First-principles data

r2SCAN+rVV10 predicts that Pb at the Sn position (Pb_Sn) in strontium tin oxide Sr4SnO6 (R-3c, rhombohedral) (1/4 substitution) has a substitution energy E_sub of 2.76 eV.
HSE gives Br at the Te position (Br_Te) in copper indium telluride CuInTe2 (I-42d, tetragonal) (1/16 substitution) a computed largest energy gap near the Fermi level of 0.793 eV and a computed E_LUMO − E_HOMO of 0.000 eV. Measurements on undoped CuInTe2 (chalcopyrite, I-42d) find a band gap of 0.95 eV (298 K).